DFT results

NbWSi4 (Cmmm) by r²SCAN → formation energy per atom -0.4 eV per atom